Computed values

| Crystal | Case | Method | Remark | Result |
|---|---|---|---|---|
| arsenic dangling-bond site (2 Ga + 1 In back bonds) with extra Cl near the interface that Al₂O₃ forms with the (110) surface of In₀.₅Ga₀.₅As | 1.0-Å depth in In₀.₅Ga₀.₅As relative to interface 2, where the lower (110) face of In₀.₅Ga₀.₅As meets Al₂O₃ | TASK | one site in one model; a lower structure may be missing; the passivant also bonds to other atoms; the passivant doesn't stay bonded at the defect; the defect moves or rebonds away from this site; a nearby site is lower; a lower state of another sort isn't counted; the same calculation in HSE06 missed its lab check | trap energy ET − EV for the 0/-2 transition, with respect to the In₀.₅Ga₀.₅As valence band 0.83 eV |
| an As vacancy near the interface of pseudomorphic In0.5Al0.5As on In0.5Ga0.5As(001) | 0.7 Å into the In0.5Ga0.5As from interface 1, at a site bonded to 1 Al + 1 Ga + 2 In | r²SCAN | one site in one model; one charge is only metastable; the same calculation in HSE06 missed its lab check | trap energy ET − EV for the +3/+1 transition, with respect to the In₀.₅Ga₀.₅As valence band -0.53 eV; trap energy ET − EV for the +1/0 transition, with respect to the In₀.₅Ga₀.₅As valence band 0.51 eV; trap energy ET − EV for the +1/-1 transition, with respect to the In₀.₅Ga₀.₅As valence band 0.50 eV; trap energy ET − EV for the 0/-1 transition, with respect to the In₀.₅Ga₀.₅As valence band 0.48 eV; trap energy ET − EV for the -1/-2 transition, with respect to the In₀.₅Ga₀.₅As valence band 0.91 eV |
| vacant In site close to the coherent, pseudomorphic In₀.₅Ga₀.₅As/InP(001) interface | in InP, 6.7 Å from interface 1, bonded to 4 P atoms | r²SCAN | one site in one model; one charge is only metastable; the defect moves or rebonds away from this site; not converged with the cell's size; the same calculation in HSE06 missed its lab check | trap energy ET − EV for the 0/-1 transition, with respect to the In₀.₅Ga₀.₅As valence band 0.55 eV |